Tl2PdF4 [#123]; r2SCAN; total magnetic moment per atom: 0.00 μB/atom
MnSc2S4 [Fd-3m]; PBE; total magnetic moment per atom: 0.00 μB/atom
Ti8O11 [#8]; r2SCAN+U; total magnetic moment per atom: 0.00 μB/atom
Ba2Fe(CN)6 [#147]; r2SCAN+rVV10; total magnetic moment per atom: 0.00 μB/atom
CsXeF3 [P63/mmc]; r2SCANh; total magnetic moment per atom: 0.00 μB/atom
CsPaS3 [#221]; r2SCAN+rVV10; total magnetic moment per atom: 0.00 μB/atom
NaLi7 [Fm-3m]; r2SCAN; total magnetic moment per atom: 0.00 μB/atom
FrRaBiThO6 [F-43m]; r2SCAN; total magnetic moment per atom: 0.00 μB/atom
NaBaCoC2 [#156]; r2SCAN; total magnetic moment per atom: 0.00 μB/atom
CuBr [#87]; rev-vdW-DF2; total magnetic moment per atom: 0.00 μB/atom
AgPbF6 [#2]; PBE; total magnetic moment per atom: 0.00 μB/atom
K2TiP2 [#115]; r2SCAN; total magnetic moment per atom: 0.00 μB/atom